{"compound": "Ga2Al3P4As", "space_group": "Imm2", "method": "DFT-LDA", "atomic volume [Å³/atom]": 20.3}
{"compound": "tetragonal SrMgAu₅", "space_group": "I4̄m2, no. 119", "method": "DFT (PBEsol)", "calculated energy band gap [eV]": 0.00}
{"compound": "orthorhombic NbW₃CN₃", "space_group": "Pmm2, no. 25", "method": "r2SCAN meta-GGA", "atomic volume [Å³/atom]": 10.4}
{"compound": "trigonal CuSnSb", "space_group": "P3m1, no. 156", "method": "HSEsol", "DOS near EF (about ±0.2 eV) [states/eV per atom]": 0.325, "avg. Fermi velocity vF [10⁵ m/s]": 10.70}
{"compound": "tetragonal In₂CuO₄", "space_group": "P4/ncc, no. 130", "system": "cell parameters taken from Bi₂CuO₄", "method": "SevenNet-0 (machine-learned potential)", "wavenumber of the lowest-lying optical phonon at the Brillouin zone centre (negative if imaginary) [cm-1]": 17.41}
{"compound": "trigonal Hf₂TiSe₃Te₃", "space_group": "P3m1, no. 156", "system": "2 GPa", "method": "rVV10", "DOS near EF (about ±0.2 eV) [states/eV per atom]": 0.317}
{"compound": "rhombohedral Rb₂Na₂HgP₂", "space_group": "R3̄m, no. 166", "method": "HLE17", "me* [m0]": 0.37}
{"compound": "Nb2V4N3", "space_group": "C2", "method": "optB88-vdW", "remark": "doubtful: it includes the strain energy of another functional's geometry", "energy relative to the composition-weighted average of Nb₂N and V₂N in their P3̄1m forms [meV/atom]": 58.78}
{"compound": "tetragonal ordered Sc₀.₅Al₀.₅N", "space_group": "P4/nmm, no. 129", "method": "DFT-LDA", "formation energy per atom [eV atom⁻¹]": -1.86}
{"compound": "spinel Hf₃N₄", "method": "r2SCAN meta-GGA", "mass density [g cm⁻³]": 10.72, "⟨dNN⟩ [Å]": 2.106, "cell length a [Å]": 9.016, "closest interatomic contact involving hafnium [Å]": 2.074, "experiment": "Hf3N4 (cubic (c-Hf3N4), I-43d): density 13.06 g/cm³"}
{"compound": "Cs2LiIrCl6", "space_group": "P-3m1", "method": "DFT (PBEsol)", "formation energy per atom [eV atom⁻¹]": -1.50}
{"compound": "cubic TiAg₃Se₄", "space_group": "P4̄3m, no. 215", "method": "r2SCAN meta-GGA", "formation energy per atom [eV atom⁻¹]": -0.52}
{"compound": "orthorhombic HfSn₃Zr₄N₂", "space_group": "Fmmm, no. 69", "method": "rev-vdW-DF2", "DOS near EF (about ±0.2 eV) [states/eV per atom]": 0.714}
{"compound": "rhombohedral CaNbO₃", "space_group": "R3c, no. 161", "method": "MACE-MPA-0 (machine-learned potential)", "remark": "without LO-TO splitting", "top zone-centre optical mode [cm-1]": 606}
{"compound": "monoclinic In₄N₃P", "space_group": "Cm, no. 8", "method": "HSE06 hybrid DFT", "atomic volume [Å³/atom]": 17.7}
{"compound": "tetragonal CaRuNiGa₂", "space_group": "I4̄m2, no. 119", "method": "HSE06 hybrid DFT", "atomic volume [Å³/atom]": 17.7}
{"compound": "triclinic BaB₂SiS₆", "space_group": "P1, no. 1", "method": "r2SCAN meta-GGA", "formation energy per atom [eV atom⁻¹]": -1.06}
{"compound": "rhombohedral CaSc₂SnO₆", "space_group": "R3, no. 146", "method": "SevenNet-0 (machine-learned potential)", "GH [GPa]": 60.98, "isotropic Young's modulus in the Voigt–Reuss–Hill (VRH) scheme [GPa]": 160.2, "C11 [GPa]": 245.1, "C12 [GPa]": 122.5, "C13 [GPa]": 93.68, "C33 [GPa]": 197.8}
{"compound": "A15 Nb₃Ge", "space_group": "Pm3̄n, no. 223", "system": "+1.5% axial strain in the [001] direction", "method": "PET-OMat-S (machine-learned potential)", "strain-induced change in total energy [meV/atom]": 2.240, "uniaxial stress (+ tensile, − compressive) [GPa]": 2.611}
{"compound": "Ca2FeO3", "space_group": "P-3m1", "method": "TASK", "calculated energy band gap [eV]": 1.11}
{"compound": "cubic Ag₃NbS₄", "space_group": "P4̄3m, no. 215", "method": "vdW-DF", "remark": "without LO-TO splitting", "top zone-centre optical mode [cm-1]": 357}
{"compound": "TiTaGaC", "space_group": "P-3m1", "system": "+3% biaxial strain in the (0001) plane, other dimensions held", "method": "MACE-MPA-0 (machine-learned potential)", "remark": "without LO-TO splitting", "top zone-centre optical mode [cm-1]": 540}
{"compound": "monoclinic CdAlSiN₃", "space_group": "P2₁, no. 4", "system": "(100) in-plane biaxial strain of -1.5%", "method": "HSE06 hybrid DFT", "calculated smallest valence-to-conduction band gap at the same k-point [eV]": 4.247, "strain-induced change in total energy [meV/atom]": 6.195, "average in-plane normal stress (+ tensile, − compressive) [GPa]": -5.883}
{"compound": "Ruddlesden-Popper Ba₂ZrO₄", "space_group": "I4/mmm, no. 139", "method": "DFT (PBEsol)", "wavenumber of the lowest-lying optical phonon at the Brillouin zone centre (negative if imaginary) [cm-1]": 78.02, "orientationally averaged electronic relative permittivity εr,∞": 4.563, "directionally averaged long-wavelength refractive index": 2.136, "refractive index difference ne − no": 0.037}
{"compound": "orthorhombic Ba₂CuO₃", "space_group": "Immm, no. 71", "system": "(001) in-plane biaxial strain of +0.75%", "method": "DFT (PBEsol)", "wavenumber of the lowest-lying optical phonon at the Brillouin zone centre (negative if imaginary) [cm-1]": 87.51}
{"compound": "Ba3SrCu2O4Se2", "space_group": "I4mm", "method": "DFT (PBEsol)", "atomic volume [Å³/atom]": 18.9}
{"compound": "tetragonal Sr₂Ca₄GeO₈", "space_group": "I4/mmm, no. 139", "method": "DFT (PBEsol)", "me* [m0]": 0.40}
{"compound": "monoclinic SeO₂", "space_group": "C2/c, no. 15", "method": "BEEF-vdW", "remark": "without LO-TO splitting", "top zone-centre optical mode [cm-1]": 702}
{"compound": "rhombohedral GaAlNSb", "space_group": "R3m, no. 160", "method": "PET-OMAD-S (machine-learned potential)", "remark": "without LO-TO splitting", "top zone-centre optical mode [cm-1]": 681}
{"compound": "rhombohedral MgCd₅Te₆", "space_group": "R3, no. 146", "method": "MACE-MPA-0+D3(BJ) (machine-learned potential)", "atomic volume [Å³/atom]": 34.8}
{"compound": "rhombohedral ZrTiFeAl₃", "space_group": "R3m, no. 160", "method": "PET-OMat-S (machine-learned potential)", "wavenumber of the lowest-lying optical phonon at the Brillouin zone centre (negative if imaginary) [cm-1]": 71.45}
{"compound": "tetragonal Mg₂HfZr₇Zn₂", "space_group": "I4mm, no. 107", "method": "r2SCAN meta-GGA", "DOS near EF (about ±0.4 eV) [states/eV per atom]": 0.801}